Calculated properties

trigonal AlBN2 (P3m1) (ε_biax = -2.4% in the (0001) plane) was studied in PBE, where its ⟨ε∞⟩ equals 4.912.

rhombohedral MgZnO2 (R-3m) (ε_biax = +2% in the (0001) plane) was studied in LDA, where its ⟨ε∞⟩ equals 4.257, its isotropically averaged refractive index n(λ → ∞) equals 2.063 and its ne − no equals -0.032.

Within PBEsol, Cu2HgHfS4 (I-42m) (remark: doubtful) is found to have a ⟨ε∞⟩ of 9.679 and an isotropically averaged refractive index n(λ → ∞) of 3.111.

rhombohedral CdZnSn2O6 (R3) was studied in PBEsol (remark: doubtful), where its ⟨ε∞⟩ equals 4.910 and its isotropically averaged refractive index n(λ → ∞) equals 2.216.